Calculated properties

At the r2SCAN level, the (110) surface plane of Al2SSi in I-42d (7.8-Å-thick slab) shows an E_vac − E_CBM of 4.25 eV.

At the rVV10 level, a neutral S vacancy (site 5 of 5) in W3MoS5Te3 in Pm (24-atom cell) shows a calculated gap between the highest occupied and lowest unoccupied levels of 0.000 eV.

At the r2SCAN level, U2Ni2Sn in P4/mbm shows a magnetization M of 0.42 μB/atom.

According to BEEF-vdW, a Ta atom occupying a Ni lattice site (Ta_Ni) in Al2NiO4 in I41/amd (1 in every 4 substituted) has an electronic density of states near the Fermi level (within about 0.4 eV) of 0.280 states/eV per atom, a spin polarisation near the Fermi level of -76.34 %, a cell spin magnetic moment of 3 μ_B and a maximum local spin moment of 1.294 μ_B.

At the EAM (force field) level, Al2Co3Cu in P3m1 (remark: doubtful: it relaxed to a cell whose proportions differ from the given one's by over 8%; without LO-TO splitting) shows a highest Γ-point phonon frequency of 306 cm^-1.

At the PBEsol level, a Hf atom occupying a Zr lattice site (Hf_Zr) in GaNZr2 in P63/mmc (1 in every 16 substituted) shows a substitutional energy of 0.10 eV.

At the r2SCAN+D3(BJ)-ATM+SOC level, the (110) surface plane of Mo5NbTa4 in P4/mmm (4.5-Å-thick slab) shows a vacuum work function of 4.56 eV.

According to HSE06, Ga substituting for Zn in Cs2ZnSi in Cmcm (1 in 8) has a calculated width of the largest electronic gap close to EF of 0.743 eV and a calculated gap between the highest occupied and lowest unoccupied levels of 0.000 eV.

According to optB88-vdW, HfInScZn in P4mm has a calculated bandgap of 0.00 eV.

According to vdW-DF3-opt2, the (110) surface of Y3PdAg2 in P4/mmm (10.0 Å film) has a vacuum work function of 3.52 eV.

According to rMS-RPBEl, AgAl3Ti2 in R-3m has an electronic density of states near the Fermi level (within about 0.4 eV) of 0.572 states/eV per atom, a spin polarisation near the Fermi level of -32.21 % and a maximum local spin moment of 0.713 μ_B.

At the PBE0@PBE level, K2HOBr in P21/m shows a calculated bandgap of 6.06 eV.